First-principles data

Within RPBE, diffusion of the pair of substitutional S and a vacancy on Si sites along the Σ11 (113)[1-10] symmetric tilt grain boundary in fluorite CoSi2 (remark: not checked against measurements) is found to have an E_seg relative to the same defect in bulk CoSi2 (negative = bound) of -1.33 eV.